Computed values

an O vacancy near the interface of SiO2 on Ge(001) (0.5 Å into the amorphous SiO2 from interface 1, total charge +1, reaction: Si-H-Ge → Si-Ge + H on a nearby anion) was studied in HISS + transition-state theory with a kT/h prefactor (remark: one path at one site in one model; the products have a lower arrangement; not checked against measurements), where its log10 of the zero-point-corrected reverse rate per second (at 125 °C) equals -10.8 and its log10 of the zero-point-corrected reverse rate per second (at 400 °C) equals -0.9.